DFT results

At the r2SCAN+rVV10 level, Y5Bi4Se (I4/m) shows a smallest eigenvalue of the plasma frequency tensor of 3.07 eV, an intermediate principal plasma energy normalized to the largest of 0.97, a solar absorption efficiency of a flat surface of 61 %, a T_vis (daylight, 10 nm thick film) of 33 %, a −Re(ε)/Im(ε) at a wavelength of 633 nm of 0.00 and a reflectivity R(λ = 633 nm) of 39 %.